Calculations on C at the O position adjacent to Ti at the In position in c-In2O3 with HSE (remark: C_O–Ti_In(+7) has rearranged away from the named sites; the host may rearrange around C_O–Ti_In(+7); C_O–Ti_In(+7) may not be converged; C_O(+6) may not be converged) yield a binding energy of the complex (positive = bound) for Fermi level at the host's own trapped hole's level of -1.03 eV. With r²SCAN+U, we obtain for a (010)-oriented surface of SrCaMn2O6 (Pmc2_1, No. 26) (2 O termination above O) an outward relaxation of surface O atoms relative to the slab center of -0.19 Å. With HSE, we obtain for P at the Si position adjacent to Ti at the Si position in β-Si3N4 (P6_3/m, No. 176) (remark: shallow levels aren't counted) an upper limit of the stable charge-state range of 1 e. With r²SCAN, we obtain for a (100)-oriented surface of CuAgGa4 (P4/mmm, No. 123) (CuGa2 termination above AgGa2 and, on the other side, AgGa2 termination above CuGa2) a surface energy γ̄ (mean of top and bottom surfaces) of 0.92 J m⁻² and a mean tensile surface stress τ (in-plane average) of 1.1 N/m. Calculations on the (51-1) surface of PtIn (C2/m) (ending in PtIn2 over Pt) with r²SCAN yield a specific surface energy of 1.11 J m⁻². With DD-RSH-CAM, we obtain for Nb on W's site in YWN3 (C2/c) a (+3/+2) thermodynamic transition level above the valence band edge of 1.21 eV, a (+3/+2) thermodynamic transition level below the conduction band edge of 2.54 eV, a (+2/-1) thermodynamic transition level above the valence band edge of 1.29 eV and a (+2/-1) thermodynamic transition level below the conduction band edge of 2.46 eV. Calculations on a self-trapped electron in Ca2P2S6 (P21/c) with r²SCAN yield an E_trap of 0.61 eV, an energy level below the conduction band minimum of 1.84 eV and a distortion energy E_dist of 1.23 eV. Calculations on a (001)-oriented surface of CaPdIn2 (Cmcm, No. 63) (In termination above CaPd) with r²SCAN yield a specific surface energy of 1.13 J m⁻². Calculations on F interstitial migration in GaSb (zinc-blende, charge state -1) with CCSD(T) embedded in RPA+ (remark: The region's orbitals weren't clearly set apart from the rest in both structures, so the two regions may not be alike; not checked against measurements) yield an E_m (3D) of 0.69 eV. Calculations on O at the P position in SrGe2P2 (P4_2mc, No. 105) with r²SCAN with HSE06 band edges yield a (+1/-1) thermodynamic transition level above the valence band edge of 0.74 eV and a (+1/-1) thermodynamic transition level below the conduction band edge of 0.38 eV. With r²SCAN with HSE06 band edges, we obtain for K vacancy in KBePO4 (Pna21) (remark: further charges may be stable) a (0/-1) thermodynamic transition level above the valence band edge of 1.71 eV and a (0/-1) thermodynamic transition level below the conduction band edge of 5.50 eV. Calculations on a (001)-oriented surface of PbSe3 (P2_1/m, No. 11) (Se termination above Se and Se, from the bulk band edges) with HSE yield an electron affinity of 4.37 eV. With HSE, we obtain for a (101)-oriented surface of Cu2MgGeSe4 (I-42m, No. 121) (Cu termination above Se, from the bulk band edges) an electron affinity of 4.87 eV. Calculations on a H interstitial in Ag2Ta4O11 (R-3c, No. 167) with r²SCAN with HSE06 band edges yield a (+1/-1) thermodynamic transition level above the valence band edge of 3.26 eV and a (+1/-1) thermodynamic transition level below the conduction band edge of 0.87 eV. With r²SCAN with HSE06 band edges, we obtain for a Cl vacancy in La(CN2)Cl (P2_1/m, No. 11) a (+1/0) thermodynamic transition level above the valence band edge of 3.67 eV, a (+1/0) thermodynamic transition level below the conduction band edge of 0.99 eV, a (0/-1) thermodynamic transition level above the valence band edge of 4.19 eV and a (0/-1) thermodynamic transition level below the conduction band edge of 0.47 eV. Calculations on a (110)-oriented surface of Cu2Ga2Se3S (C2, No. 5) (Cu termination above Se, from the bulk band edges) with HSE yield an electron affinity of 3.98 eV. With DD-RSH-CAM, we obtain for a Se vacancy in AgCuHgSiSe4 (I-4, No. 82) a (+2/0) thermodynamic transition level above the valence band edge of 0.59 eV and a (+2/0) thermodynamic transition level below the conduction band edge of 0.53 eV. Calculations on N at the S position in La2SnS5 (Pbam, No. 55) (Wyckoff site 4g, x = 0.19, y = 0.07, z = 0, growth conditions minimizing the defect's E_form) with r²SCAN with HSE06 band edges yield a defect formation energy at the valence band maximum (q = +1) of 2.19 eV, a defect formation energy at the valence band maximum (q = 0) of 2.78 eV and a defect formation energy at the valence band maximum (q = -1) of 3.85 eV. Calculations on a (10-11)-oriented surface of NaZr2AsTe2 (R-3m, No. 166) (Te termination above Na, Zr and As and, on the other side, Te termination above Zr and As) with r²SCAN+rVV10 yield a surface energy γ̄ (mean of top and bottom surfaces) of 0.99 J m⁻² and a mean tensile surface stress τ (in-plane average) of 0.3 N/m. Calculations on As on O's site in Si2ON2 (Cmc21) with r²SCAN with HSE06 band edges yield a number of unpaired spins in charge state +3 of 0.00, a number of unpaired spins in charge state +2 of 1, a number of unpaired spins in charge state 0 of 1 and a number of unpaired spins in charge state -1 of 0.00. With HSE, we obtain for a (001)-oriented surface of Mg2VO4 (I4_1/amd, No. 141) (a half-occupied layer of Mg2O4 termination above V and Mg2O4, from the bulk band edges) an electron affinity of 3.46 eV. Calculations on Al at the Zn position in stannite-type Cu2ZnSnS4 (under the most favorable growth conditions for the defect) with r²SCAN with HSE06 band edges yield a defect formation energy at the valence band maximum (q = +1) of -0.16 eV and a defect formation energy at the valence band maximum (q = 0) of 0.98 eV. With r²SCAN+U, we obtain for a (001)-oriented surface of ZnFeAlO4 (Imma, No. 74) (a half-occupied layer of Al2O4 termination above Zn, from the bulk band edges) an electron affinity of 6.28 eV. With HSE, we obtain for Hf at the Al position adjacent to a H interstitial in w-AlN a metastable (+2/+1) thermodynamic transition level above the valence band edge of 3.43 eV, a metastable (+2/+1) thermodynamic transition level below the conduction band edge of 2.17 eV, a metastable (+1/0) thermodynamic transition level above the valence band edge of 1.34 eV and a metastable (+1/0) thermodynamic transition level below the conduction band edge of 4.26 eV. With r²SCAN, we obtain for a neutral N vacancy in NbO-type WN (μ_N at the N-rich limit) a ΔE_f without atomic relaxation of 3.36 eV and a change in total magnetic moment of 0.0 Bohr magnetons. With r²SCAN+rVV10 with HSE06 band edges, we obtain for a Rb vacancy in Rb3Ac2BiS6 (C2/m, No. 12) (lattice site 2a (0 0 0), growth environment most favourable for its incorporation) a defect formation energy at the valence band maximum (q = +3) of -0.07 eV and a defect formation energy at the valence band maximum (q = -1) of 2.25 eV. With RPA+ on HSE06's orbitals, we obtain for Mn interstitial migration in GaP (zinc-blende, charge state +2, unpaired electrons: 5) an E_m (3D) of 0.96 eV. With HSE, we obtain for a (10-11)-oriented surface of C40 CrSi2 (P6_222, No. 180) (a half-occupied layer of Si termination above Si, from the bulk band edges) an electron affinity of 3.46 eV. Calculations on an O vacancy in MgO (Fm-3m, No. 225) with PBE0 yield a (+2/+1) thermodynamic transition level above the valence band edge of 2.93 eV and a (+1/0) thermodynamic transition level above the valence band edge of 4.15 eV. Calculations on interstitial H in Li8PbO6 (R-3) with r²SCAN with HSE06 band edges (remark: further charges may be stable) yield a number of unpaired spins in charge state +1 of 0.00 and a number of unpaired spins in charge state 0 of 1. Calculations on the (010) surface of SnP4O11 (Cmce) (ending in Sn over 2 O, from the bulk band edges) with HSE yield an electron affinity of 1.73 eV. With r²SCAN, we obtain for the (31-2) surface of Co8Pt3 (C2/m) (ending in Co8Pt3 over Co8Pt3) a half the trace of the surface stress tensor (tensile positive) of 2.3 N/m.